Computed values

With ωB97M-V//ωB97X-D3(BJ), we obtain for the gas-phase dissociation SnH2Et⁻ → SnHEt⁻ + H (remark: not checked against measurements) an energy of dissociation at 0 K of 2.82 eV.
With rev-vdW-DF2, we obtain for Ru in place of one Rh atom 1.8 Å below the Rh(100) surface a height of Ru relative to the top atomic plane of the clean surface of -1.81 Å, a Δr(Ru) relative to the lattice site of 0.02 Å, a d$_{min}$(Ru–Rh) of 2.62 Å, a Bader charge on Ru of 0.27 e and a largest atomic displacement in the host lattice of 0.01 Å.
With PBEsol with a finer k-mesh on r²SCAN+rVV10 geometries, we obtain for a parallel-plate capacitor of wurtzite-type Al$_{0.67}$Sc$_{0.33}$N(0001) with both Pt(111) plates grounded (8 cation planes thick, ordered alloy with zigzag chains of the rarer cation, at +1% biaxial strain, fcc Pt strained to fit the film, abrupt single-domain model) (remark: the same calculation in r2SCAN+rVV10 missed its lab check; includes any change in the interface's bonding) a change in electron barrier height on polarisation reversal (pointing away from the electrode minus towards it) of -0.20 eV.
With r2SCAN, we obtain for an O atom (bonded to 3 Ga; 3.02 Å from the defect) at an O vacancy (charge +2; the missing O was bonded to 3 Ga; nearest metals Ga at 2.2 Å, Ga at 2.4 Å, Ga at 2.7 Å, Ga at 3.4 Å and Ga at 3.5 Å) in Ga$_2$O$_3$ with an amorphous structure (remark: such values missed their lab check; a learned potential made the glass) a ¹⁷O QCC (C_Q) of 5.06 MHz and an electric field gradient asymmetry parameter of 0.65.
With rev-vdW-DF2, we obtain for the reaction Ni(dmap)2* → Ni(CH3N(CH3)CH2C(CH3)O)(dmap)* + H* on Al/Ni-terminated NiAl(110) (dmap: 1-dimethylamino-2-propoxide) (remark: this method puts whole depositions too far uphill) a reaction energy at infinite separation of the adsorbed species of -0.59 eV.
With r²SCAN+rVV10, we obtain for the etch reaction Mo(s) + 2 Hacac(g) → Mo(acac)2(g) + H2(g) of bulk Mo in Im-3m a net reaction energy per atom removed of 1.36 eV.
Calculations on the gas-phase dissociation NH2I → NH2 + I with PBE0-D3(BJ)//ωB97X-D3(BJ) (remark: not checked against measurements) yield a BDE(0 K) of 1.80 eV.
Calculations on the IrH(PF$_3$)$_4$–purge–SiH$_3$N(CH$_3$)$_2$–purge sequence for thermal ALD of IrSi on the Si-terminated IrSi(011) substrate (lattice constants b < a < c) (doses: 10 Pa for 2 s then 100 Pa for 10 s, with 5 s purges) with a mean-field microkinetic model on RPBE//rev-vdW-DF2 (worse than guessing on published processes) (remark: this model missed its lab check; growth from the precursor alone may be false; no growth of IrSi; that may be false, as this functional puts deposition too far uphill; not yet steady) yield a net growth per cycle (GPC) of Ir at 100 °C of 0.00 atoms/nm² and a net growth per cycle (GPC) of Si at 100 °C of 0.00 atoms/nm².
With PBEsol on r²SCAN geometries, we obtain for W_Ag at the unstable stacking fault along the 1/6[11$\bar{2}$] slip path on (111) in silver in Fm$\bar{3}$m, #225 (remark: not checked against measurements; this method finds another magnetic state) an E$_{seg}$ at the site nearest the fault plane, negative for binding of 0.120 eV and a segregation energy at the lowest-energy site near the fault (negative = bound) of 0.007 eV.
Calculations on Pt(MeCp)Me3 adsorbed on hydroxylated rutile SnO2(110), with 4.7 terminal OH and 4.7 bridging OH per nm² (adsorbed as the whole molecule, 0.78 per square nanometre) with r²SCAN+rVV10 (remark: not checked against measurements; the gap nearly closes, so it's sensitive to the cell and method; depends on the slab's thickness) yield an E$_{ad}$ (negative values indicate attraction to the surface) of -0.70 eV.
With LAK on r²SCAN geometries, we obtain for a Ga atom (bonded to 4 O; 3.10 Å from the defect) at interstitial H (charge -1; as a hydroxyl; nearest metals In at 2.6 Å, Ga at 2.6 Å, Ga at 3.1 Å, In at 3.3 Å and Ga at 3.4 Å) in low-density amorphous structure of InGaZnO$_4$ at 5.53 grams per cubic centimetre (remark: such values missed their lab check; a learned potential made the glass; metals trap two of the electrons, and in HSE06 such forms are almost never as stable as charge +1) a ⁷¹Ga C_Q of 24.9 MHz.
Calculations on HfO$_2$:La,Gd (P21/c monoclinic), La on 6.25% and Gd on 6.25% of cation sites, compensating vacancies on 3.12% of O sites (fully relaxed, single Hf$_{28}$La$_2$Gd$_2$O$_{62}$ SQS) with r²SCAN+rVV10 yield an effective coordination number of O of 3.3 and a mean bond length of oxygen atoms of 2.135 Å.
With transition-state theory on rev-vdW-DF2//r²SCAN+rVV10, we obtain for the reaction [C2F3O2]* + Ru(tmm)(CO)3 → [C2F3O2]Ru(tmm)(CO)2* + CO (Ru(tmm)(CO)3 = tricarbonyl(trimethylenemethane)ruthenium) at a full inhibitor layer of CF3COOH (bound by CF3COOH + NH2* → C2O2F3* + NH3; 3.4 per nm²) on amorphous Si3N4 with 4.3 NH2 and 4.3 NH per nm² (1.16 nm² cell, gas at 10 Pa) (remark: not checked against measurements; an unconfirmed saddle; its edge-sharing tetrahedra may be unusually reactive; one patch of a glass that a learned potential made; the slab has a lower form; with estimated vibrations) a log10(net TOF / s⁻¹) at 150 °C, without competing reactions of -17.3, a log10(net TOF / s⁻¹) at 250 °C, without competing reactions of -14.1 and a log10(net TOF / s⁻¹) at 350 °C, without competing reactions of -11.8.
Calculations on the reaction CHNH2* → NH2* + CH* on Si-terminated TaSi2(10-12) with r²SCAN+rVV10//rev-vdW-DF2 (remark: not checked against measurements; the surface itself rearranges) yield a reaction energy at infinite separation of the adsorbed species of -1.49 eV.
With scalar-relativistic ωB97M-V, we obtain for an isolated system of one neutral beryllium atom and one neutral iron atom (lowest state found, referenced to the free atoms) (remark: not checked against measurements) an E$_{int}$ at R = 1.4 Å of 2.829 eV, an E$_{int}$ at R = 1.5 Å of 1.846 eV, an E$_{int}$ at R = 1.6 Å of 1.432 eV, an E$_{int}$ at R = 1.8 Å of 0.322 eV and an E$_{int}$ at R = 2 Å of -0.055 eV.
With PBEsol, we obtain for antisite disorder in Ti3Al in P63/mmc (long-range order parameter 0.00, where 1 is ordered and 0 random) a closest Al···Al contact of 2.74 Å, a minimum interatomic distance r$_{min}$ for Al-Ti pairs of 2.73 Å and a closest Ti···Ti contact of 2.71 Å.
With r²SCAN+rVV10, we obtain for a stack of α-In2Se3 (fourfold side down), α-In2Se3 (fourfold side down) and α-In2Se3 (fourfold side up) (bottom to top) in AbBcA BaAcB AcBbA stacking (stacking listed bottom to top, anions in uppercase) (remark: not checked against measurements) a lattice constant a (taken from the isolated layer and kept fixed) of 4.028 Å and a magnitude of the electrostatic potential step across a lone α-In2Se3 layer on this lattice of 1.364 V.
Calculations on rhenium atom replacing titanium in a free-standing TiS$_3$ monolayer with HSE06 yield a thermodynamically stable charge state with the Fermi level at mid-gap of 1 e, a highest thermodynamically stable charge state of 1 e and a lowest stable charge state of 0.00 e.
Calculations on a freestanding [110]-oriented nanowire, 1.65 nm in diameter, of tungsten disilicide in I4/mmm, #139 (72 atoms per unit cell, composition W$_{24}$Si$_{48}$) with PBEsol on rescaled r²SCAN geometries (remark: functionals differ widely on its moments; its moments gain little, and may vanish with more k-points) yield a maximum magnetic moment per atomic site of 0.00 μ_B.
Calculations on an In atom (neighbours O at 2.07, 2.11, 2.15, 2.19, 2.28 and 2.54 Å; nearest metal Ga at 3.12 Å; 5.23 Å from the defect) at an O vacancy (charge +1; the missing O was bonded to 3 In; nearest metals In at 2.1 Å, In at 2.3 Å, In at 3.0 Å, Zn at 3.4 Å and Zn at 3.4 Å) in non-crystalline In–Ga–Zn oxide with [In]:[Ga]:[Zn] = 3:1:2 with r2SCAN (remark: not checked against measurements; a learned potential made the glass; it may ionize in a larger cell; this method's Ga and In couplings were 30 to 70% too small in two measured radicals; the isotropic part lacks core polarization; this form is never the stable one in HSE06) yield an a$_{iso}$(¹¹⁵In) of 90.6 MHz, a ¹¹⁵In HFCC (smallest-magnitude principal component) of 89.2 MHz, a principal value of A(¹¹⁵In) with the second-largest magnitude of 89.8 MHz and a ¹¹⁵In A-tensor principal value (largest by absolute value) of 92.8 MHz.
Calculations on an isolated system of one neutral chlorine atom and one neutral chromium atom (lowest-lying state found, rV(r)/(Z_1Z_2) in atomic units) with scalar-relativistic r²SCAN (remark: not checked against measurements) yield a screening function χ at an internuclear separation of 0.2 Å of 0.267, a screening function χ at an internuclear separation of 0.25 Å of 0.213, a screening function χ at an internuclear separation of 0.3 Å of 0.168, a screening function χ at an internuclear separation of 0.35 Å of 0.133, a screening function χ at an internuclear separation of 0.4 Å of 0.107 and a screening function χ at an internuclear separation of 0.45 Å of 0.0871.
Calculations on Al$_3$Sc atomic layer deposition (thermal, dose order Sc(acac)3, Al(CH$_3$)$_3$, starting surface Al/Sc-terminated Al$_3$Sc(111)) (doses: 10 Pa for 2 s then 100 Pa for 10 s, with 5 s purges, acac: acetylacetonate) with a mean-field microkinetic model on r²SCAN+rVV10//rev-vdW-DF2 (worse than guessing on published processes) (remark: this model missed its lab check; the model has no sink for the precursor's carbon, so any that stays limits growth; no growth of Al3Sc, with solid C favoured; that may be false, as this functional puts deposition too far uphill; the co-reactant alone keeps depositing its own metal) yield a net growth per cycle (GPC) of Al at 300 °C of 0.85 atoms/nm² and a net growth per cycle (GPC) of Sc at 300 °C of 0.00 atoms/nm².
With transition-state theory on ωB97M-V//r²SCAN+rVV10, we obtain for the reaction OH* + PhPO3H2 → C6H6O3P* + H2O (PhPO3H2 = phenylphosphonic acid) on model SiOCH: methylated a-SiO$_2$, 2.8 Si-CH$_3$ nm⁻², 1.4 OH nm⁻² (in-plane cell area 1.45 nm², pressure of the gas 10 Pa) (remark: r2SCAN+rVV10 missed its lab check on sticking probabilities; one patch of a glass that a learned potential made; the slab may have a lower form) a log10(net TOF / s⁻¹) at 150 °C, without competing reactions of -10.3, a log10(net TOF / s⁻¹) at 250 °C, without competing reactions of -7.5, a log10(net TOF / s⁻¹) at 350 °C, without competing reactions of -6.6 and a log10(net TOF / s⁻¹) at 450 °C, without competing reactions of -6.0.
Calculations on the gas-phase reaction Si(OCH3)3(CH2CH2CH3) + Si(NH2)4 → Si(NH2)3(NHSi(OCH3)2(CH2CH2CH3)) + CH3OH (second reactant: a molecular model of an amino group; surface modeled: silicon nitride) with ωB97M-V//ωB97X-D3(BJ) (remark: not checked against measurements) yield an activation enthalpy at 298 K relative to the separated reactants on the singlet surface of 105.0 kJ/mol.